First-principles data

## LaAg3Al2 (P6/mmm), Au substituting for Ag, 11.1% Au
DFT-r2SCAN results
unit-cell edge length a: 5.766 Å
length of lattice vector c: 4.231 Å
average of the 8 shortest interatomic distances from the doping site: 2.768 Å
relative change in volume per atom: -0.116 %

## TiIrZn2 (F-43m, #216), (110) slab, 6.5 Å thick layer
PET-MAD-S 1.6 (machine-learned potential) results
remark: doubtful: the cell's symmetry or starting geometry may have kept it from a lower structure
surface energy: 1.71 J/m2